trigonal PtNiCu2Al6 (space group P3m1), silicon dopant on an aluminum site (SiAl) (site 6 of 6), 1 of 24 replaced / GGA-PBEsol / ΔE_sub 0.70 eV
stannite Cu2CdSnSe4 (space group I-42m), sulfur dopant on a selenium site (SSe), 1 of 16 replaced / r²SCAN / ΔE_sub -0.13 eV